First-principles data

Hf$_{2}$Ta$_{3}$O$_{10}$ (space group C2/m, monoclinic) by DFT-PBEsol → average distance from the Ta site to its 8 nearest neighbors 2.151 Å
WTa$_{5}$ (space group P2/m, monoclinic) by DFT-PBEsol → average distance from the Ta site to its 8 nearest neighbors 2.825 Å